{"compound": "zinc-blende ZnSe", "space_group": "F-43m", "system": "Li on Zn's site next to a vacancy of Se, charge -1, atom: Se with 3 Zn at 2.41 Å and 1 Li at 2.47 Å, 2.5 Å from the defect", "method": "r2SCAN ΔSCF", "remark": "such values missed their lab check, which had only other elements", "binding-energy shift of the Se 3d photoemission peak from its position in the defect-free material [eV]": -0.69, "initial-state component of the selenium 3d XPS chemical shift, referenced to the defect-free host [eV]": -0.78, "screening contribution to the Se 3d binding-energy shift with respect to the pristine crystal [eV]": 0.09}
{"compound": "a-HfO2 on monolayer WSe2", "system": "Se atom (bonded to 3 W at 2.52 to 2.53 Å; 3.0 Å from the defect's centre; 1.5 Å into the monolayer WSe2 from the interface) at an O dangling bond (backed by one Hf) (charge -1; 1.0 Å into the amorphous HfO2 from the interface) in a stack", "method": "r2SCAN ΔSCF on HSE06+D3(BJ) geometries", "remark": "atoms' shifts narrowly missed their lab check; one small model of the interface", "chemical shift of the Se 3d line relative to its mean in defect-free monolayer WSe2 [eV]": -0.31}